Simulation summary

intermetallic Ag<sub>3</sub>Cu<sub>3</sub>Sn<sub>2</sub> in Pmm2, -1% (001) biaxial strain by PBEsol (remark: doubtful) → E<sub>strain</sub> 1.278 meV/atom
Si<sub>7</sub>C<sub>3</sub> in R3m, +1.5% equibiaxial strain in (0001), other strain components zero by PET-OMAD-S (machine-learned potential) → E<sub>strain</sub> 4.157 meV/atom, mean in-plane stress (negative in compression) 3.269 GPa
μ-phase Ta<sub>7</sub>Fe<sub>6</sub>, -0.8% (0001) biaxial strain by EAM (force field) → E<sub>strain</sub> 1.956 meV/atom, mean in-plane stress (negative in compression) -2.734 GPa
intermetallic Co<sub>6</sub>Pd in C2/m, -3% equibiaxial strain in (100), other strain components zero by PBEsol (remark: doubtful) → E<sub>strain</sub> 34.53 meV/atom
lithium silver chloride (LiAg<sub>3</sub>Cl<sub>4</sub>) in P-43m, -2% (001) biaxial strain by GFN1-xTB (tight binding) → E<sub>strain</sub> 1.013 meV/atom, mean in-plane stress (negative in compression) -0.324 GPa
Fe<sub>3</sub>Mn<sub>6</sub>GeSi<sub>2</sub> in P-3m1, -1.5% (0001) biaxial strain by MACE-MPA-0 (machine-learned potential) → E<sub>strain</sub> 5.134 meV/atom, mean in-plane stress (negative in compression) -4.938 GPa
TlScS2 in P63/mmc, +1% biaxial strain in the (0001) plane by RPBE → E<sub>strain</sub> 1.348 meV/atom, mean in-plane stress (negative in compression) 0.915 GPa
chromium nitride (CrN) in I4/mmm, +2.4% (100) biaxial strain by MACE-MPA-0 (machine-learned potential) → E<sub>strain</sub> 4.776 meV/atom, mean in-plane stress (negative in compression) 3.658 GPa
yttrium tantalum niobium oxide (Y<sub>2</sub>TaNbO<sub>8</sub>) in C2, -1.5% uniaxial deformation along [010] by r2SCAN → E<sub>strain</sub> 1.841 meV/atom, uniaxial stress (tension positive) -3.072 GPa
lead tin fluoride (PbSnF<sub>4</sub>) in C222<sub>1</sub>, +1% (010) biaxial strain by r2SCAN → E<sub>strain</sub> 0.342 meV/atom, mean in-plane stress (negative in compression) 0.853 GPa
GaAlAsSb in R3m, shear strain of +6.75% between the [0001] and [1-100] directions by PBE → E<sub>strain</sub> 10.54 meV/atom, shearing stress 1.816 GPa
cadmium mercury beryllium telluride (CdHgBeTe<sub>3</sub>) in P3m1, +1.5% uniaxial deformation along [1-100] by MACE-MPA-0 (machine-learned potential) → E<sub>strain</sub> 0.836 meV/atom, uniaxial stress (tension positive) 0.555 GPa
trigonal Zn2Hg2SeSTe2 in P3m1, +3% uniaxial strain along [0001], other dimensions held by Stillinger-Weber (force field) → E<sub>strain</sub> 7.273 meV/atom, uniaxial stress (tension positive) 2.793 GPa
hafnium titanium oxide (HfTiO<sub>4</sub>) in I-4m2, -3% equibiaxial strain in (100), other strain components zero by SevenNet-0 (machine-learned potential) → E<sub>strain</sub> 31.75 meV/atom, mean in-plane stress (negative in compression) -13.82 GPa
BPS<sub>4</sub> in I222, +2.4% (001) biaxial strain by rev-vdW-DF2 → E<sub>strain</sub> 6.212 meV/atom, mean in-plane stress (negative in compression) 2.014 GPa
hafnium cobalt germanide (HfCo<sub>6</sub>Ge<sub>6</sub>) in P6/mmm, +2% uniaxial deformation along [11-20] by PET-OMat-S (machine-learned potential) → E<sub>strain</sub> 3.760 meV/atom, uniaxial stress (tension positive) 4.493 GPa